DFT results

At the r2SCAN level, CoPdB2 (space group Pmc21) (1 + 1 superlattice) shows an isotropic aggregate V_S of 3.222 km s⁻¹ and a Θ_D (elastic) of 516.0 K.
According to HSE06, β-RbCuC₂ has a formation enthalpy of 0.24 eV/atom.
According to r2SCAN, rhombohedral Br3 Cl3 Ge1 Li1 Na1 Pb1 (space group R3) (1 + 1 superlattice) has a volume per atom of 28.5 Å^3/atom.
At the rVV10 level, monoclinic S2 Se2 Ti1 Zr1 (space group P2₁/m) (2 + 2 superlattice) shows a volume per atom of 22.9 Å^3/atom.